First-principles data

Crystal & Space group & Functional & Remark & Bulk modulus B [GPa] \\
\hline
InAl$_{2}$AsSb$_{2}$ & Imm2 & GGA-PBEsol & - & 55 \\
intermetallic CrCoPt$_{2}$ & P4/mmm & HISS & doubtful & 161 \\
intermetallic Co$_{3}$Pt$_{2}$Ni$_{4}$ & C2/m & SevenNet-l3i5 (machine-learned potential) & - & 245 \\
HgZnSeTe & Pmn2$_{1}$ & LDA & - & 55 \\
intermetallic Fe$_{13}$In$_{3}$ & Amm2 & PET-OMat-S (machine-learned potential) & - & 122 \\
Sc$_{2}$Ge$_{2}$Se$_{5}$ & Cm & PET-OMat-S (machine-learned potential) & - & 45 \\
HfSnZnN & Cmcm & PET-OMAD-S (machine-learned potential) & - & 68 \\
ScZrP2 & P4/mmm & PET-OMAD-S (machine-learned potential) & - & 122 \\
intermetallic Co$_{5}$Al$_{3}$Ga$_{3}$ & Imm2 & MACE-MPA-0 (machine-learned potential) & - & 161 \\
intermetallic Ca$_{2}$YZn$_{3}$ & P4/mmm & GGA-PBEsol & - & 45 \\
intermetallic Co$_{3}$NiCu$_{4}$ & Fmm2 & PET-OMat-S (machine-learned potential) & - & 168 \\
sodium lithium magnesium telluride NaLiMgTe$_{2}$ & Cm & r²SCAN & - & 25 \\
magnesium mercury zinc sulfide MgHgZnS$_{3}$ & Imm2 & PET-OMat-S+D3(BJ) (machine-learned potential) & - & 63 \\
Na$_{4}$In$_{4}$As$_{3}$P & P1 & GGA-PBEsol & - & 31 \\
Pt6CoAl2 & Fmmm & PET-OMat-S (machine-learned potential) & - & 199 \\
intermetallic Zr$_{6}$TiBi$_{2}$ & P$\bar{6}$2m & GGA-PBEsol & - & 101 \\